First-principles data

MoRuV₆ in No. 38 | HSE06 | computed E_gap: 0.00 eV
hexagonal LiO, uniaxial strain ∥ [112̄0]: -1% | r²SCAN (remark: doubtful) | lattice thermal conductivity in the c direction at 300 K: 6.236 W m-1 K-1
SnMoS₄ in No. 82 | B1WC (remark: doubtful) | computed E_gap: 0.63 eV
In₂Zn₂YLa in No. 164 | r²SCAN | lowest optical phonon frequency at Γ (imaginary shown as negative): -73.67 cm^-1
ordered Mg₀.₆Hg₀.₄Se in No. 119 | PET-MAD-S 1.6 (machine-learned potential) | lowest optical phonon frequency at Γ (imaginary shown as negative): 22.45 cm^-1
Zn₄AgIr₂ in No. 65 | SevenNet-l3i5 (machine-learned potential) | isotropic shear modulus μ (Hill approximation): 39.32 GPa | polycrystalline Young's modulus (Hill): 107.9 GPa | ν (Hill average): 0.372 | longitudinal wave velocity of the polycrystalline aggregate: 4.156 km/s | polycrystalline shear wave velocity: 1.873 km/s | Debye temperature from elastic constants: 249.8 K
Ru₃CuNi₂Pt₂ in No. 69 | PBEsol | longitudinal wave velocity of the polycrystalline aggregate: 5.578 km/s | polycrystalline shear wave velocity: 2.925 km/s | Debye temperature from elastic constants: 415.3 K
Heusler AlCo₂Nb, sheared by +1.5% between the [001] and [110] axes | r²SCAN | mean nearest-neighbor separation: 2.551 angstrom | minimum first-shell distance around Al: 2.549 angstrom | longest Al–neighbour distance in the first coordination sphere: 2.591 angstrom